Simulation summary

At the HSE06-D3(BJ)//r²SCAN+rVV10 level, the etch step (*O)3Si(CF3) + H2O(g) → (*O)2Si(CF3)(OH) + *OH (H2O breaking the Si-O back bond) on hydroxylated α-cristobalite SiO<sub>2</sub>(101) (4.9 OH/nm², single silanols) (simulation box with 1.63 nm² in-plane area) (remark: not checked against measurements) shows an adsorption energy before reaction (negative if bound) of -0.53 eV, a reaction energy (from the separated reactants to the product) of 0.04 eV and a reaction energy (from the separated reactants to the product, at the best site found) of -0.08 eV.